DFT results

- Ta substituting for Co at the Σ11 (113)[1-10] symmetric tilt grain boundary in fluorite CoSi2, one solute atom per 0.94 nm²: DFT (r2SCAN) (remark: not checked against measurements; the host has moments that may be an artifact; the fracture surfaces are metastable) Rice-Wang change in cleavage work per impurity atom (negative when embrittling), impurity left in place on cleavage 0.53 eV, change in ideal work of separation per area, solute remaining where cleavage leaves it 0.09 J m⁻², solute segregation energy to the free surface of CoSi2, substitutional bulk reference, no migration to another surface site after cleavage (negative favours segregation) -1.23 eV
- InGaZnO4 (P2/m), W on In's site next to Zn on Ga's site, with its cations ordered, in its lowest form at each charge: DD-r2SCAN (remark: not checked against measurements) relaxation volume in charge state 0 0.6 Å3
- SiF3I* → SiF3* + I* on the Si/Ti-terminated C54-TiSi2(131) surface (lattice parameters a < b < c): optB88-vdW//rev-vdW-DF2 (remark: not checked against measurements) energy of reaction with all species adsorbed separately -1.87 eV
- silicon-I, complex formed by S at a substitutional site and S at a substitutional site, charge +2, atom: S with 3 Si at 2.29 Å, part of the defect: r2SCAN ΔSCF (remark: such values missed their lab check, which had only other elements; one k-point can split like atoms by about 0.3 eV; less sure, as charge may have moved towards the hole) S 2p BE shift referenced to the sulfur-on-silicon defect with charge 0 0.63 eV, final-state component of the S 2p CLS (vs. S_Si with q = 0) 0.44 eV
- BN (F-43m), interstitial Ni: hybrid DFT (HSE06) (remark: a lower state may be missing; this method missed its lab check on levels) FWHM at 300 K of the luminescence from electron capture by a centre of charge +1 0.80 eV
- I2 stacking fault on (0001) in a random wurtzite Zn0.917Cd0.083O alloy, segregation not included: DFT (r2SCAN) fault-normal dilatation 0.025 Å
- gas-phase dissociative electron attachment e⁻ + MoCl4(NCMe) → MoCl4⁻ + MeCN, NCMe: acetonitrile: B2GP-PLYP-D3(BJ)//ωB97X-D3(BJ) (remark: not checked against measurements) 0 K thermochemical threshold energy -1.79 eV
- Rh (Fm-3m), Mo migration by the vacancy mechanism, path: the lowest for long-range travel, on Rh's site, paired with a vacancy of Rh: RPBE E_mig 1.91 eV
- elementary step CH* -> C* + H* on the Ru(10-11) surface: harmonic transition-state theory on optB88-vdW//rev-vdW-DF2 (remark: the same calculation in rev-vdW-DF2 missed its lab check on barriers) log₁₀ of the forward rate constant k_f (s⁻¹) at 200 °C 4.0, log₁₀ of the forward rate constant k_f (s⁻¹) at 300 °C 5.7, log₁₀ of the forward rate constant k_f (s⁻¹) at 400 °C 6.8, log10 of the reverse rate coefficient in s⁻¹ per surface site at 300 °C, for unit coverages of the reacting species 4.6
- amorphous In-Ga-Zn oxide (In:Ga:Zn = 1:1:2), O atom (bonded to 1 In, 1 Ga and 1 Zn; 2.51 Å from the defect) at interstitial H (charge -1; as H on metal; nearest metals Zn at 1.7 Å, Ga at 1.7 Å, Zn at 2.9 Å, Zn at 3.0 Å and In at 3.3 Å): LAK on r2SCAN geometries (remark: such values missed their lab check; a learned potential made the glass; usually not the lowest form at this charge; includes a lasting rearrangement of the glass) ¹⁷O NMR quadrupolar coupling parameter C_Q 5.66 MHz
- a-SiO2 (4.1 OH/nm²), band of the antisymmetric C-H stretch of CH3 bonded to Si (4 modes per cell) at the reacting site after the step O-H* + SiMe3Cl → O-SiMe2Cl* + CH4, 1.5 nm² per periodic cell: DFT (PBEsol) (remark: not checked against measurements; one small patch, and a learned potential made the glass; the product may have lower forms; rough, from few k-points) total in-plane IR intensity per cell (both components added) 4.9 km/mol
- a-Si3N4 surface bearing 4.3 NH2 groups and 4.3 NH groups per nm², reaction PH3 → PH2* + H* (with the H going to the surface's N, opening one of the surface's Si-N bonds), in-plane cell area 1.16 nm²: ωB97M-V//r2SCAN+rVV10 (remark: not checked against measurements; its edge-sharing tetrahedra may be unusually reactive; one patch of a glass that a learned potential made; the slab has a lower form) reaction energy with the products still adsorbed and the surface annealed, referenced to the separated reactants 0.05 eV
- a-InGaZnO (In:Ga:Zn = 2:3:1), Ga atom (bonded to 5 O; 3.97 Å from the defect) at an O vacancy holding two H (charge 0; as two H on metals; the missing O was bonded to 1 In and 2 Ga; nearest metals Ga at 1.8 Å, In at 2.1 Å, Ga at 2.5 Å, Zn at 3.3 Å and Ga at 3.4 Å): DFT (r2SCAN) (remark: such values missed their lab check; a learned potential made the glass) nuclear quadrupole coupling constant C_Q of ⁷¹Ga 15.6 MHz, η (EFG) 0.33
- Ni2Al3 (P-3m1), C migration by the interstitial mechanism, in the fastest direction, within the (001) plane, under 1 bar each of CH4 and H2, as if the solution stayed dilute and no compound formed: r2SCAN + harmonic transition-state theory (remark: not checked against measurements) common logarithm of the permeability coefficient in atoms per metre per second at 100 °C -31.2, common logarithm of the permeability coefficient in atoms per metre per second at 400 °C -4.9, common logarithm of the permeability coefficient in atoms per metre per second at 800 °C 7.6
- RuO* + * → Ru* + O* on Al-terminated RuAl(100), with * a surface site: rev-vdW-DF2 (remark: this method puts whole depositions too far uphill) energy of reaction with all species adsorbed separately -0.44 eV
- gaseous IrF(NH2), name: amidofluoroiridium: ωB97M-V//ωB97X-D3(BJ) (remark: a ground state's spin is unsure) electronic energy difference E(quartet) − E(doublet) 0.10 eV